Computed values

homogeneous gas reaction in which TiF4 and SiH2I2 swap ligands to yield TiF3I and SiH2FI by ωB97M-V//ωB97X-D3(BJ) (remark: not checked against measurements) => enthalpy of the singlet transition state relative to the separated reactants at 298 K 65.8 kJ mol⁻¹
gas-phase dissociation Ta(OMe)3⁺ → Ta(OMe)2⁺ + OCH3 by ωB97M-V//ωB97X-D3(BJ) (remark: not checked against measurements; a ground state's spin is unsure) => reaction energy for dissociation at 0 K 5.61 eV